Computed values

Q: What does r²SCAN+rVV10 give for monoclinic C10H16O4 (P21)?
A: The n-type DOS effective mass is 6.4 m₀, the effective conduction band density of states (300 K) is 4.1e+20 per cm³, the ΔE to next CB is 0.00 eV, the valence-band hole effective mass is 12 m₀, the m*_DOS,h is 12 m₀ and the NV (300 K) is 1e+21 per cm³.

Q: What does DFT-r2SCAN give for Ta2O5 (C2/m)?
A: The n-type DOS effective mass is 0.74 m₀, the effective conduction band density of states (300 K) is 1.6e+19 per cm³, the ΔE to next CB is 0.30 eV, the valence-band hole effective mass is 2.4 m₀, the m*_DOS,h is 4.6 m₀ and the NV (300 K) is 2.5e+20 per cm³.

Q: What does DFT-r2SCAN give for orthorhombic BaPr2Ti3O10 (Cmcm)?
A: The n-type DOS effective mass is 1.2 m₀, the effective conduction band density of states (300 K) is 3.5e+19 per cm³, the ΔE to next CB is 0.38 eV, the valence-band hole effective mass is 1.9 m₀, the m*_DOS,h is 3.3 m₀ and the NV (300 K) is 1.5e+20 per cm³.

Q: What does r²SCAN+rVV10 give for rhombohedral Tl4Y3PuSe8 (R-3m)?
A: The n-type DOS effective mass is 9.7 m₀, the effective conduction band density of states (300 K) is 7.6e+20 per cm³, the energy of the next same-spin conduction band above the lowest conduction band is 0.01 eV, the m*_DOS,h is 8.1 m₀, the NV (300 K) is 5.8e+20 per cm³ and the valence-band separation Ev1 − Ev2 within the VBM spin channel is 0.05 eV.

Task: estimate the r²SCAN+rVV10 result for C17H13BF2N2O (P-1).
Answer: n-type DOS effective mass 12 m₀, effective conduction band density of states (300 K) 1e+21 per cm³, ΔE to next CB 0.14 eV, valence-band hole effective mass 17 m₀, m*_DOS,h 11 m₀ and NV (300 K) 9.1e+20 per cm³

Task: estimate the DFT-r2SCAN result for Na2AcPuO6 (P21/c).
Answer: n-type DOS effective mass 11 m₀, effective conduction band density of states (300 K) 8.8e+20 per cm³, energy of the next same-spin conduction band above the lowest conduction band 0.00 eV, valence-band hole effective mass 6.6 m₀, m*_DOS,h 9.6 m₀ and NV (300 K) 7.4e+20 per cm³

Task: estimate the r²SCAN+rVV10 result for monoclinic BaAl4Se7 (Pc).
Answer: n-type DOS effective mass 0.57 m₀, effective conduction band density of states (300 K) 1.1e+19 per cm³, ΔE to next CB 0.09 eV, valence-band hole effective mass 2.3 m₀, m*_DOS,h 2.4 m₀ and NV (300 K) 9.1e+19 per cm³

Q: What does DFT-r2SCAN give for orthorhombic Sc2CrTeO8 (Cmmm)?
A: The n-type DOS effective mass is 7.0 m₀, the effective conduction band density of states (300 K) is 4.6e+20 per cm³, the energy of the next same-spin conduction band above the lowest conduction band is 1.47 eV, the valence-band hole effective mass is 13 m₀, the m*_DOS,h is 14 m₀ and the NV (300 K) is 1.3e+21 per cm³.

Task: estimate the r²SCAN+rVV10 result for tetragonal Fr2Sr2BiSb (P4mm).
Answer: n-type DOS effective mass 0.18 m₀, effective conduction band density of states (300 K) 1.9e+18 per cm³, ΔE to next CB 0.62 eV, valence-band hole effective mass 1.3 m₀, m*_DOS,h 1.8 m₀ and NV (300 K) 6.1e+19 per cm³

Q: What does DFT-r2SCAN give for arsenopyrite-type IrN2?
A: The n-type DOS effective mass is 4.9 m₀, the effective conduction band density of states (300 K) is 2.7e+20 per cm³, the ΔE to next CB is 0.12 eV, the valence-band hole effective mass is 0.45 m₀, the m*_DOS,h is 0.97 m₀ and the NV (300 K) is 2.4e+19 per cm³.

Q: What does DFT-r2SCAN give for orthorhombic NaPbClF2 (Cmcm)?
A: The n-type DOS effective mass is 0.92 m₀, the effective conduction band density of states (300 K) is 2.2e+19 per cm³, the ΔE to next CB is 0.51 eV, the valence-band hole effective mass is 2.6 m₀, the m*_DOS,h is 6.7 m₀ and the NV (300 K) is 4.4e+20 per cm³.

Q: What does DFT-r2SCAN give for orthorhombic SrCaSn2O6 (Pmn21)?
A: The n-type DOS effective mass is 0.39 m₀, the effective conduction band density of states (300 K) is 6.2e+18 per cm³, the ΔE to next CB is 2.56 eV, the valence-band hole effective mass is 3.0 m₀, the m*_DOS,h is 4.6 m₀ and the NV (300 K) is 2.5e+20 per cm³.

Task: estimate the r²SCAN+rVV10 result for monoclinic Cs2GeOSeS (C2/m).
Answer: n-type DOS effective mass 0.47 m₀, effective conduction band density of states (300 K) 8.1e+18 per cm³, ΔE to next CB 0.97 eV, valence-band hole effective mass 1.6 m₀, m*_DOS,h 2.3 m₀ and NV (300 K) 8.6e+19 per cm³

Q: What does r²SCAN+U+rVV10 give for monoclinic NaAgMnCl6 (C2)?
A: The n-type DOS effective mass is 14 m₀, the effective conduction band density of states (300 K) is 1.3e+21 per cm³, the energy of the next same-spin conduction band above the lowest conduction band is 0.00 eV, the valence-band hole effective mass is 8.9 m₀, the m*_DOS,h is 8.4 m₀ and the NV (300 K) is 6.1e+20 per cm³.

Q: What does r²SCAN+rVV10 give for orthorhombic KLiCu2Cl4 (I222)?
A: The n-type DOS effective mass is 0.65 m₀, the effective conduction band density of states (300 K) is 1.3e+19 per cm³, the ΔE to next CB is 1.10 eV, the valence-band hole effective mass is 1.2 m₀, the m*_DOS,h is 1.2 m₀ and the NV (300 K) is 3.3e+19 per cm³.

Task: estimate the DFT-r2SCAN result for monoclinic AcTiO3Cl (C2/m).
Answer: n-type DOS effective mass 14 m₀, effective conduction band density of states (300 K) 1.4e+21 per cm³, ΔE to next CB 0.13 eV, valence-band hole effective mass 5.5 m₀, m*_DOS,h 11 m₀ and NV (300 K) 8.7e+20 per cm³